Calculated properties

Calculations on a neutral vacant Se site (6-fold site) in calcium aluminum selenide (Ca₂Al₂Se₅) [No. 164] (calculated in a cell of 36 atoms) with rev-vdW-DF2 (remark: doubtful) yield a total spin magnetic moment of the cell of 0.357 μ_B and a max. atomic spin moment ms of 0.008 μ_B. With DFT-PBEsol, we obtain for Li substituting for Ta in Ta2VO6 [P42/mnm] (1 in 8) (remark: not the ground state) a total spin magnetic moment of the cell of 8 μ_B and a max. atomic spin moment ms of 1.573 μ_B. Calculations on a neutral Ni antisite on the Pd site in MnFePdNi intermetallic [No. 8] (calculated in a cell of 32 atoms) with DFT-PBEsol (remark: doubtful) yield a total spin magnetic moment of the cell of 2 μ_B. Calculations on a neutral Ag vacancy in RbAg3Te2 [P-3m1] (36-atom cell) with DFT-PBEsol yield a total spin magnetic moment of the cell of 1 μ_B and a max. atomic spin moment ms of 0.244 μ_B. Calculations on a Na substitutional on Sn in Ruddlesden-Popper Ba₂SnO₄ (1 of 5 replaced) with DFT-PBEsol yield a total spin magnetic moment of the cell of 3 μ_B. With DFT-r2SCAN, we obtain for a P substitutional on O (6-fold site) in 12R-Ba₄CeMn₃O₁₂ (1 of 36 replaced) (remark: not the ground state) a total spin magnetic moment of the cell of 28 μ_B and a max. atomic spin moment ms of 2.510 μ_B. With HISS, we obtain for a Co substitutional on Bi in Bi₂O₂Te [No. 139] (1 of 10 replaced) a total spin magnetic moment of the cell of 3.777 μ_B and a max. atomic spin moment ms of 2.650 μ_B. Calculations on a Br substitutional on O (3-fold site) in M-type YTaO₄ (1 of 16 replaced) with LAK yield a total spin magnetic moment of the cell of 1 μ_B.